Simulation summary

isolated neutral Fe–Xe atom pair, lowest electronic state found, classical scattering by the repulsive part of the potential, by centre-of-mass energy; scalar-relativistic Hartree-Fock (remark: not checked against measurements); momentum-transfer cross section at 100 eV 4.70 Å²; momentum-transfer cross section at 300 eV 2.87 Å²; momentum-transfer cross section at 1000 eV 1.53 Å²; momentum-transfer cross section at 3000 eV 0.801 Å²
zinc selenide (F-43m, no. 216), slip by 1/2[1-10] on the (111) plane, in the shuffle set, with 2×10²⁰ free holes per cm³; LDA on r2SCAN geometries (remark: not checked against measurements); unstable stacking fault energy γ_usf with relaxation only normal to the slip plane 857 mJ/m²
bare Ru(0001) surface, reaction [C6H17N2Si]* + RuCp2 → C5H5* + [C6H17N2Si]Ru(C5H5)* (RuCp2 = bis(cyclopentadienyl)ruthenium) at a full inhibitor layer of bis(dimethylamino)dimethylsilane (bound by SiMe2(NMe2)2 → SiC6H17N2* + ½ H2; 1.9 per nm²), less one molecule per cell,, 1.57 nm² cell; r2SCAN+rVV10 (remark: not checked against measurements); adsorbed-product state energy with respect to the isolated reactants 0.13 eV
hydroxyl-terminated β-Ga2O3(010), 5.8 terminal OH and 5.8 bridging OH per nm², reaction O-H* + MgCp2 → O-Mg(C5H5)* + CpH (first ligand exchange), 1.37 nm² cell; transition-state theory on r2SCAN+rVV10 (remark: this method missed its lab check on barriers; a higher saddle may lie on the way; the products lie above the transition state); log k (base 10, s⁻¹) referenced to the adsorbed state, T = 100 °C 10.7; log k (base 10, s⁻¹) referenced to the adsorbed state, T = 200 °C 11.1; log k (base 10, s⁻¹) referenced to the adsorbed state, T = 300 °C 11.3; log k (base 10, s⁻¹) referenced to the adsorbed state, T = 400 °C 11.5
amorphous oxide with a metal composition of In:Ga:Zn = 2:2:1, In atom (bonded to 5 O at 2.06 to 2.40 Å), defect-free, quenched sample 3; HSE06 on r2SCAN geometries (remark: such values missed their lab check, which had only other elements; a learned potential made the glass); C_Q(¹¹⁵In) -315 MHz
the gas-phase ion-pair formation e⁻ + RuBr4 → RuBr3⁺ + Br⁻ + e⁻; r2SCAN-D4//ωB97X-D3(BJ) (remark: not checked against measurements; a ground state's spin is unsure); minimum energy thermochemically required for the reaction at 0 K 7.76 eV
rhodium film strained to the in-plane lattice constant of monolayer MoS2; r2SCAN+rVV10; ε_∥ vs. own fcc (111) (+ tensile, − compressive) 18.4 %
amorphous Hf2Si2O5N2 network, reaction Hf-O + H2O → Hf-OH + H-O of one molecule with one Hf-O bond, at one 2.11 Å bond picked as typical, with the attacked Hf bonded to 4 O and 2 N, and the leaving O to 1 Si and 2 Hf at angles of 97° and 100° to the bond; r2SCAN+rVV10 (remark: barely checked against measurements; a learned potential made the glass; other bonds change too; probably about 0.2 eV too low, to judge by coupled cluster on molecules; the search is unsure in glasses with a metal; includes the molecule's move from another atom, where it may react more easily; the attacked bond doesn't fully break; a higher saddle may lie on the way); activation barrier ΔE‡ referenced to the molecule's most stable precursor state at the bond 1.77 eV